First-principles data

1. hydroxylated (0001) surface of wurtzite ZnO with 5.6 bridging OH groups per nm², surface Zn atom (bonded to 4 O; 1.2 Å below the adsorbate-free surface's top heavy atom; one of 4 alike) beside reacted SiH2Cl2 (split into ClH2Si (on O) and Cl (on Zn)), adsorbate coverage of 0.92 per nm²: r2SCAN ΔSCF on r2SCAN+rVV10 geometries (remark: its lab check passed, but had no case like this; the slab has an unscreened polarization field; other products may be lower) final-state contribution to the Zn 2p3/2 core-level shift relative to the substrate peak 0.20 eV